{"compound": "monoclinic HfO2", "space_group": "P21/c", "system": "substitutional tantalum impurity at the hafnium site (TaHf), in the q = +1 charge state", "method": "r²SCAN", "interatomic distance r(Ta–O) to the 7th closest O atom [Å]": 2.19, "spring constant along the line from tantalum to the 7th closest oxygen atom [eV/Å²]": -0.8}